First-principles data

| Crystal | System | Method | Remark | Result |
|---|---|---|---|---|
| neutral Si–Ge bond hydrolysis in Si(GeH3)(OH)F–GeH3 (SiGe cluster model) in water | in neat water with 3 additional explicit waters, associative route | r²SCAN-D4/SMD//B3LYP-D4 | this method missed its lab check; ωB97M-V's barriers for Ge and SiGe are far above those from measured etch rates | Gibbs energy barrier at 25 °C (largest rise from the reactants or any minimum reached first) 59.6 kJ/mol; log10 of the Eyring rate per bond in s⁻¹ (25 °C, in pure water) 2.4 |
| bare monoclinic WO3(001) | ordered monolayer of the thiol C11H25NS (R-SH → RS* + H*, R = 11-aminoundecyl, H* on a surface anion) | BEEF-vdW on rev-vdW-DF2 geometries | not checked against measurements; a small difference, which magnifies errors; at one density or more, protons moved, so the layer isn't quite the equation's product | reaction energy per added molecule (on going from 1.84 to 3.69 per nm², negative if favourable) -1.3 eV |
| an SnS-type monolayer of SnGeTe2 (Ge and Te above, Sn and Te below) | relaxed from a polar start | PBEsol with spin-orbit coupling | not checked against measurements | valence band maximum relative to the vacuum above (at 0.78 of the way from Γ to X) -4.233 eV; conduction band minimum relative to the vacuum above (at 0.84 of the way from Γ to Y) -3.638 eV |
| (CH3)2NNH2* → CH3N(CH2)NH2* + H* on Mo(110) precovered with 5.3 I/nm² | 1.12 nm² of surface per periodic cell | RPBE//rev-vdW-DF2 | the barrier may be too high, as the path starts above the reactants' lowest state | energy of the transition state less that on the clean surface, both relative to the gas 1.61 eV |